compound, symmetry, functional, mean atomic volume [A^3/atom]
Li2MgSe2, P4_2/nmc, r²SCAN+rVV10, 21
Li2Cr2O7, P-1, r²SCAN+rVV10, 11
Cs2InGaO4, I-4, DFT-HSE06, 20
Li4Mg2SiTe2, P-3m1, DFT-r2SCAN, 22
PbPtTe, P2_13, DFT-PBEsol, 24
NaNi30Zn20InGe4, C2/m, DFT-r2SCAN, 12
NaLiNb2Te4, C2/m, r²SCAN+rVV10, 24
HfTaB2C, R-3m, DFT-r2SCAN, 10